r²SCAN run on K₆MgO₄ in P6₃mc (remark: signs depend on the cell's orientation) finished: second-order nonlinear coefficient d33 = -2.29 pm/V, second-order nonlinear coefficient d31 = -0.11 pm/V
r²SCAN run on P₂Rb₃S₈Sm in P2₁ (remark: signs depend on the cell's orientation) finished: second-order nonlinear coefficient d22 = -0.94 pm/V, second-order nonlinear coefficient d23 = 0.59 pm/V, second-order nonlinear coefficient d14 = -0.55 pm/V, second-order nonlinear coefficient d16 = 0.07 pm/V
r²SCAN run on Ba₂MgO₇Si₂ in P-42₁m (remark: signs depend on the cell's orientation) finished: second-order nonlinear coefficient d14 = -0.16 pm/V
r²SCAN run on CCuNS in P6₃mc (remark: signs depend on the cell's orientation) finished: second-order nonlinear coefficient d33 = -37.7 pm/V, second-order nonlinear coefficient d31 = 6.50 pm/V
r²SCAN run on AuInSe₂ in I-42m (remark: signs depend on the cell's orientation) finished: second-order nonlinear coefficient d14 = -24.3 pm/V
r²SCAN run on LiGaSe2 in Pna21 (remark: signs depend on the cell's orientation) finished: second-order nonlinear coefficient d33 = 19.7 pm/V, second-order nonlinear coefficient d31 = -8.78 pm/V, second-order nonlinear coefficient d32 = -7.69 pm/V
r²SCAN run on In3SiF7 in Cm (remark: signs depend on the cell's orientation) finished: second-order nonlinear coefficient d33 = 10.6 pm/V, second-order nonlinear coefficient d11 = -6.67 pm/V, second-order nonlinear coefficient d32 = 4.47 pm/V, second-order nonlinear coefficient d13 = -3.20 pm/V, second-order nonlinear coefficient d12 = -3.06 pm/V, second-order nonlinear coefficient d31 = 3.04 pm/V
r²SCAN run on AgAlS₄Zn₂ in I-42m (remark: signs depend on the cell's orientation) finished: second-order nonlinear coefficient d14 = -7.22 pm/V
r²SCAN run on AlCdSbSe in R3m (remark: signs depend on the cell's orientation) finished: second-order nonlinear coefficient d22 = 45.7 pm/V, second-order nonlinear coefficient d31 = 42.6 pm/V, second-order nonlinear coefficient d33 = -39.7 pm/V
r²SCAN run on AgN₂P in I-42d (remark: signs depend on the cell's orientation) finished: second-order nonlinear coefficient d14 = 7.21 pm/V
r²SCAN run on IKO₃ in R3c (remark: signs depend on the cell's orientation) finished: second-order nonlinear coefficient d31 = -7.50 pm/V, second-order nonlinear coefficient d33 = -7.34 pm/V, second-order nonlinear coefficient d22 = -4.61 pm/V
r²SCAN run on H₁₂Li₄N₆Zn in C222₁ (remark: signs depend on the cell's orientation) finished: second-order nonlinear coefficient d14 = 1.16 pm/V
r²SCAN run on CaO₂ in Pna2₁ (remark: signs depend on the cell's orientation) finished: second-order nonlinear coefficient d33 = 5.93 pm/V, second-order nonlinear coefficient d31 = 1.46 pm/V, second-order nonlinear coefficient d32 = 1.24 pm/V
r²SCAN run on GeH₂O₄Sr in I-42d (remark: signs depend on the cell's orientation) finished: second-order nonlinear coefficient d14 = -0.58 pm/V
r²SCAN run on GeHgSe in Pmn2₁ (remark: signs depend on the cell's orientation) finished: second-order nonlinear coefficient d33 = -62.2 pm/V, second-order nonlinear coefficient d31 = -9.13 pm/V, second-order nonlinear coefficient d32 = -2.42 pm/V
r²SCAN run on Ag₂AlS₄Sb in P1 (remark: signs depend on the cell's orientation) finished: second-order nonlinear coefficient d14 = 31.7 pm/V, second-order nonlinear coefficient d11 = 30.6 pm/V, second-order nonlinear coefficient d12 = 17.6 pm/V, second-order nonlinear coefficient d16 = -9.61 pm/V, second-order nonlinear coefficient d32 = 7.32 pm/V, second-order nonlinear coefficient d22 = -6.97 pm/V